| compound | symmetry | system | functional | remark | ²⁷Al isotropic hyperfine coupling constant [MHz] | ²⁷Al dipolar hyperfine coupling b (A∥ = a_iso + 2b) [MHz] |
|---|---|---|---|---|---|---|
| theta-Al₂O₃ | - | hafnium substituting for aluminum neighboring an aluminum vacancy, charge 0, spin 1, on the Al site with 4 O at a mean 1.77 Å and the Al site with 4 O at a mean 1.77 Å, about Cs symmetry, nucleus: Al with 4 O at 1.75 to 1.79 Å, 3.19 Å from the atom with the most spin, mean of 2 alike | r²SCAN on HSE06 geometries | the ground state is unsure; the isotropic part lacks core polarization | -2.23 | 0.30 |
| wurtzite AlN | #186 | sulfur substituting for nitrogen neighboring zirconium substituting for aluminum, charge +1, spin 1/2, about Cs symmetry, nucleus: Al with 3 N at 1.85 to 1.86 Å and 1 S at 2.20 Å, 3.75 Å from the atom with the most spin, mean of 2 alike | r²SCAN on HSE06 geometries | the isotropic part lacks core polarization | 7.95 | 0.97 |